DFT results

crystal; case; functional; remark; work function of the unfunctionalized surface [eV]
(111) face of bare iridium; ordered monolayer of the amine C12H27N (R-NH2 → RNH2*, R = dodecyl), molecules packed at 4.49 per nm², 2 to a cell; optB88-vdW on rev-vdW-DF2 geometries; "not checked against measurements; noisy by about 0.05 eV"; 5.77
(111) face of bare aluminum; ordered monolayer of the sulfonic acid C10H5F17O3S (R-SO3H → RSO3* + ½ H2, R = 1H,1H,2H,2H-perfluorodecyl), molecules packed at 2.9 per nm², 1 to a cell; r2SCAN+rVV10 on rev-vdW-DF2 geometries; not checked against measurements; 4.13